First-principles data

Q: What does PBEsol+DMFT give for C15 LaFe2 (space group Fd-3m)?
A: The largest lasting magnetic moment of any d shell in the paramagnetic regime is 1.813 μB and the maximum instantaneous local moment of a d shell is 2.394 μB.

Task: estimate the DFT-PBEsol result for neutral indium on the tin site in InSnSr2 (space group Fm-3m) (supercell size: 32 atoms, reference: pure elements).
Answer: ΔEf 0.32 eV

Task: estimate the HSEsol result for Al3Y4Zn(110) surface (space group P4/mmm) (d_slab = 5.0 Å).
Answer: computed electronic band gap 0.00 eV

Q: What does SCAN+rVV10 give for neutral zinc on the tellurium site in Te2Y6Zn (space group P-62m) (supercell size: 27 atoms, reference: pure elements) (remark: doubtful: it includes the strain energy of another functional's geometry)?
A: The ΔEf is 2.68 eV.

Q: What does rev-vdW-DF2 give for Sb5Se8 (space group F-43m)?
A: The DOS within ~0.4 eV of EF is 0.225 states/eV per atom.

Q: What does PET-MAD-S 1.6 (machine-learned potential) give for PPd4Si (space group I41/amd)?
A: The compression modulus is 139 GPa.

Q: What does PBEsol+U give for a tellurium substitutional on antimony in Cs2K2Sb2Zn (space group R-3m) (1 of 8 replaced)?
A: The computed largest energy gap near the Fermi level is 0.668 eV and the computed occupied-unoccupied gap is 0.000 eV.

Q: What does r²SCAN+SOC give for L12 Rh3Ta(111) surface (d_slab = 8.9 Å)?
A: The surface energy σ is 2.61 J/m2.

Task: estimate the DFT-r2SCAN result for Fe2NiPd3 (space group C2/m).
Answer: computed electronic band gap 0.00 eV

Q: What does DFT-PBEsol give for neutral gallium on the lithium site (site 1 of 2) in Cs2GaLi3O4 (space group Ibam) (supercell size: 40 atoms, reference: pure elements)?
A: The ΔEf is 3.74 eV.

Task: estimate the WC result for a neutral sulfur-site vacancy in AlCu2InSSe3 (space group P1) (supercell size: 40 atoms, reference: pure elements) (remark: doubtful: it includes the strain energy of another functional's geometry).
Answer: ΔEf 2.92 eV

Q: What does r²SCAN+D3(BJ) give for a tellurium substitutional on phosphorus in PRbZn (space group P-6m2) (1 of 12 replaced) (remark: doubtful)?
A: The ΔE_sub is 0.27 eV.

Task: estimate the r²SCAN+SOC result for Al2MoTi3 (space group P-3m1).
Answer: DOS within ~0.4 eV of EF 0.510 states/eV per atom

Q: What does DFT-r2SCAN give for FMnSe (space group P3m1)?
A: The DOS within ~0.2 eV of EF is 0.325 states/eV per atom, the avg. Fermi velocity vF is 3.196 10⁵ m/s, the spin polarisation of the electronic states near the Fermi level is 99.99 % and the highest spin magnetic moment among all atomic sites is 3.994 μB.

Q: What does PET-OMat-S (machine-learned potential) give for BMn2Rh6 (space group Fm-3m)?
A: The lowest optical phonon frequency at Γ (imaginary shown as negative) is 56.67 cm⁻¹.

Q: What does HSE12s give for PtSSe3V (space group Cm)?
A: The net spin moment is 0.17 μB/atom.

Q: What does PBEsol+D3(BJ) give for Ag3KTe2(110) surface (space group C2/m) (d_slab = 4.3 Å) (remark: doubtful: it includes the strain energy of another functional's geometry)?
A: The surface energy σ is 0.73 J/m2.

Task: estimate the vdW-DF2 result for TiVS2 (space group P-31m).
Answer: mean atomic volume 15.5 Å³/atom

Q: What does SevenNet-0 (machine-learned potential) give for Al3Bi4GaO12 (space group P2)?
A: The mean atomic volume is 14.0 Å³/atom.

Q: What does r²SCAN+SOC give for Ti2WRu (space group P4/mmm)?
A: The DOS within ~0.4 eV of EF is 0.799 states/eV per atom.

Q: What does DFT-r2SCAN give for Pd5V4(001) surface (space group I4/mmm) (d_slab = 5.5 Å)?
A: The DOS within ~0.2 eV of EF is 1.116 states/eV per atom.

Q: What does DFT-r2SCAN give for a thin film exposing the (110) face of CoIr2Zn (≈8 Å thick, Co → Ru substitution at the outermost Co sites)?
A: The net spin moment is 0.52 μB/atom.

Task: estimate the DFT-HSE06 result for CoRu3Si4Zr4 (space group P-1) (remark: doubtful: it includes the strain energy of another functional's geometry).
Answer: formation energy referenced to the Cmcm phases of ZrCoSi and ZrRuSi -5.017 meV atom⁻¹

Q: What does WC give for PtZnZr (space group P-62m)?
A: The DOS within ~0.4 eV of EF is 0.648 states/eV per atom.

Task: estimate the vdW-DF2 result for YAlSi2 (space group P-3m1).
Answer: computed electronic band gap 0.00 eV

Q: What does N12 give for YSc4AlN6 (space group Pmm2)?
A: The computed occupied-unoccupied gap is 0.136 eV.

Task: estimate the DFT-HSE06 result for Au3BaBi3(0001) surface (space group P63/m) (d_slab = 12.0 Å).
Answer: computed electronic band gap 0.00 eV

Q: What does PBEsol+DMFT give for Al2FeLaO6 (space group R3) (remark: not the ground state)?
A: The largest lasting magnetic moment of any d shell in the paramagnetic regime is 4.752 μB and the maximum instantaneous local moment of a d shell is 4.775 μB.

Q: What does DFT-PBEsol give for Zr4NiPtGe2Si2 (space group Cm)?
A: The compression modulus is 165 GPa.

Q: What does DFT-r2SCAN give for a neutral nickel-site vacancy in AuIn4Ni (space group P4/mmm) (supercell of 24 atoms)?
A: The mean outward NN displacement Δr around the defect is 0.006 Å and the greatest distance moved by any host atom is 0.008 Å.

Q: What does r²SCAN+rVV10+SOC give for Ru2CoAl3 (space group Fmmm) (remark: doubtful)?
A: The DOS within ~0.4 eV of EF is 0.584 states/eV per atom.

Task: estimate the DFT (LDA) result for the (110) surface of MgZrZn2 (space group P4/mmm) (6.5 Å film).
Answer: DOS within ~0.2 eV of EF 0.762 states/eV per atom